Task: estimate the MACE-MPA-0 (machine-learned potential) result for Ta2O5 (Cmmm) (+3% uniaxial strain along [001], other dimensions held).
Answer: strain energy 23.26 meV/atom and tension-positive uniaxial stress 16.73 GPa

Q: What does r2SCAN meta-GGA give for ZrSi5N8 (R-3m)?
A: The mean atomic volume is 9.2 Å^3/atom.